{"formula": "second intermediate in the aqueous cleavage of the Si-O bond of SiF3-OB(OH)3⁻ (a cluster model of borosilicate glass) by water", "case": "3 further explicit waters, in pure water, associative path; at this point: adduct", "xc": "B3LYP-D4/C-PCM", "Si-O distance (bond to the leaving group) [Å]": 1.646}
{"formula": "SiO2-covered Si3N4", "case": "Si atom (bonded to 1 H at 1.46 Å, 1 O at 1.63 Å and 2 N at 1.69 to 1.82 Å; 0.7 Å into the amorphous Si3N4 from the interface) in a stack", "xc": "PBEsol ΔSCF on HSE06 geometries", "remark": "atoms' shifts narrowly missed their lab check; one small model of the interface; the frozen core made Si's shifts 12% too large in test molecules", "core-level Si 2p binding-energy shift (relative to the mean line inside the amorphous Si3N4) [eV]": 0.03, "initial-state part of the Si 2p shift (relative to the mean line inside the amorphous Si3N4) [eV]": -0.30, "final-state (screening) part of the Si 2p shift (relative to the mean line inside the amorphous Si3N4) [eV]": 0.33}
{"formula": "interstitial F atom at the (101) twin interface of TiSi2 (C54)", "case": "one solute per 0.80 nm² of boundary, lattice parameters ordered a < b < c", "xc": "RPBE", "remark": "not checked against measurements", "segregation energy from an interstitial site in bulk TiSi2 (negative if bound) (most stable site) [eV]": -0.30}
{"formula": "amorphous phase of In-Ga-Zn-O with 1:3:2 cation stoichiometry", "case": "Zn atom (neighbours O at 1.90, 1.94 and 2.06 Å; H at 1.62 Å; nearest metal Ga at 2.99 Å; 1.62 Å from the defect) at interstitial H (charge 0; as H on metal; nearest metals Zn at 1.6 Å, In at 2.2 Å, Ga at 2.5 Å, Ga at 3.1 Å and Ga at 3.2 Å)", "xc": "LAK on r2SCAN geometries", "remark": "a learned potential made the glass; the structure isn't a minimum in HSE06; the isotropic part lacks core polarization; this form is never the stable one in HSE06", "isotropic ⁶⁷Zn hyperfine coupling [MHz]": 17.7, "principal ⁶⁷Zn hyperfine value (smallest in size) [MHz]": 12.0, "principal ⁶⁷Zn hyperfine value (middle in size) [MHz]": 12.8, "principal ⁶⁷Zn hyperfine value (largest in size) [MHz]": 28.3}
{"formula": "the gas-phase dissociative ionization e⁻ + ReH3 → ReH2⁺ + H + 2 e⁻", "xc": "ωB97M-V//ωB97X-D3(BJ)", "remark": "not checked against measurements; a ground state's spin is unsure", "thermochemical threshold energy at 0 K [eV]": 10.23}
{"formula": "Zr atom at the Cu/Ta2N coincidence interface with Cu(111) parallel to Ta-terminated trigonal Ta2N(0001)", "case": "areal solute density 1/0.72 nm⁻², commensurate 13:9 surface cells, θ = 13.9°, ε(Ta2N) = -1.2%, -1.2%", "xc": "r²SCAN", "remark": "this method missed its lab check; an idealized interface, with no sites tried inside the Ta2N; the conductor would break within itself first", "Rice-Wang change in the work of separation per solute atom (negative if embrittling) (solute on the Cu fracture surface) [eV]": -0.02, "change in the work of separation per area (solute on the Cu fracture surface) [J/m²]": 0.00}
{"formula": "the gas-phase reaction ScCl3 → ScCl2 + Cl", "xc": "a collision-limit estimate on PBE0-D3(BJ)", "remark": "not checked against measurements", "log10 of an upper bound on the high-pressure rate constant in s⁻¹ (200 °C)": -37.3, "log10 of an upper bound on the high-pressure rate constant in s⁻¹ (300 °C)": -27.8, "log10 of an upper bound on the high-pressure rate constant in s⁻¹ (400 °C)": -21.2}
{"formula": "alpha-aluminium oxide", "case": "O(i), charge +1, spin 1/2, about C1 symmetry, nucleus: Al with 6 O at 1.75 to 1.94 Å, 1.76 Å from the atom with the most spin", "xc": "r2SCAN on HSE06 geometries", "quadrupole coupling eQVzz/h of ²⁷Al [MHz]": -12.4, "net spin on the atom (in its Voronoi cell) [electrons]": -0.006}
{"formula": "atomic H adsorbed on amorphous SiO2 with 4.1 F per nm²", "case": "θ = 0.69 nm⁻²", "xc": "rev-vdW-DF2//r2SCAN+rVV10", "remark": "not checked against measurements; distant slab atoms move, so it may depend on the cell's size; one small patch, and a learned potential made the glass; the surface is metastable, as it has a lower form; a bond of the surface opens", "adsorption energy (negative if bound) [eV]": -0.49, "adsorption energy (against half a free H2 molecule) [eV]": 1.93}
{"formula": "4H-SiC (P63mc) with Sb on 2.08% of the C sites (1.0×10²¹ cm⁻³)", "case": "periodic array of neutral dopants, site beside 4 Si (hexagonal), at the undoped r2SCAN lattice, site symmetry 3m, no spin-orbit coupling", "xc": "LAK on r2SCAN geometries", "remark": "not checked against measurements; another form is close in energy, and other methods may prefer it", "mean energy of the Sb p level in the valence band (above the valence band edge) [eV]": -0.27, "bottom of the Sb p level in the valence band (above the valence band edge) [eV]": -0.50, "top of the Sb p level in the valence band (above the valence band edge) [eV]": -0.04, "filling of the Sb p level in the valence band [%]": 100, "share on Sb of the Sb p level in the valence band [%]": 30}
{"formula": "rhombohedral LN", "sg": "R3c, #161", "case": "LiNbO3-type, equibiaxial tensile strain in the (0001) plane, relaxed along the plane normal", "xc": "r²SCAN", "remark": "past the first instability in r2SCAN", "lowest phonon frequency (over a small supercell's wavevectors without the translations, negative if imaginary, at 6% biaxial strain) [THz]": 3.16, "lowest phonon frequency (over a small supercell's wavevectors without the translations, negative if imaginary, at 8% biaxial strain) [THz]": 0.80}
{"formula": "O vacancy with added NH near the interface of amorphous SiO2 on amorphous InGaZnO4", "case": "within non-crystalline SiO2, 5.6 Å from interface no. 1", "xc": "HISS", "remark": "one site in one model; the same calculation in HSE06 missed its lab check", "transition level above valence band of amorphous InGaZnO4 (+2/+1) [eV]": 1.06, "transition level above valence band of amorphous InGaZnO4 (+1/0) [eV]": 1.98}
{"formula": "wurtzite AlN", "sg": "P63mc", "case": "Ti on Al's site, neutral, 1 unpaired electron, averaged over directions", "xc": "PBEsol (partly with r2SCAN force constants) + T-matrix and Boltzmann transport", "remark": "the same calculation in r2SCAN missed its lab check; leaves out scattering by the defect's spin or reorientation; the force constants are rough; sensitive to a small gap between the defect's levels", "lattice thermal conductivity at 300 K (1e17 defects/cm³) [W/(m K)]": 312, "lattice thermal conductivity at 300 K (1e18 defects/cm³) [W/(m K)]": 304, "lattice thermal conductivity at 300 K (1e19 defects/cm³) [W/(m K)]": 258, "lattice thermal conductivity at 300 K (1e20 defects/cm³) [W/(m K)]": 144, "lattice thermal conductivity at 300 K (1e21 defects/cm³) [W/(m K)]": 50.4}
{"formula": "OH-terminated amorphous HfO2 (6.7 OH nm⁻²)", "case": "reaction O-H* + HfCpCl3 → O-Hf(C5H5)Cl2* + HCl (HfCpCl3 = trichloro(cyclopentadienyl)hafnium) at a full inhibitor layer of (dimethylamino)trimethylsilane (bound by SiMe3(NMe2) + H* → SiC3H9* + C2H7N; 2.5 per nm²), 1.19 nm² supercell, gas pressure 10 Pa", "xc": "transition-state theory on HSE06-D3(BJ)//r2SCAN+rVV10", "remark": "not checked against measurements; from a constrained structure, not a true saddle; one patch of a glass that a learned potential made; with estimated vibrations", "log10 of the rate constant of the reaction from the adsorbed state in s⁻¹ (250 °C)": -3.8}
{"formula": "amorphous InGaZnO4 with a low mass density of 4.75 g cm⁻³", "case": "O atom (bonded to 2 In and 1 Ga at 1.84 to 2.14 Å), quenched, defect-free, sample ID 7", "xc": "r2SCAN with semicore states", "remark": "such values missed their lab check; a learned potential made the glass", "quadrupole coupling C_Q of ¹⁷O [MHz]": 4.90}
{"formula": "180° wall between polar domains on the (11-20) plane of wurtzite Al0.542Sc0.458N", "case": "armchair inversion domain wall, one random 240-site supercell", "xc": "HSE06 on r2SCAN+rVV10 geometries", "remark": "not checked against measurements", "wall energy [mJ/m²]": 157, "mean barrier for the wall to move one step, held flat [mJ/m²]": 115}